compound & space group & theory & density ρ [g/cm3] & formation energy with respect to competing phases [meV atom⁻¹] \\
\hline
CoSbO2(PO4) & P-1, #2 & r²SCAN+U+rVV10 & 4.95 & 95 \\